Computed values

NiCuTe (F4̄3m), pressure: 15 GPa | DFT-LDA | volume per atom 14.4 Å3/atom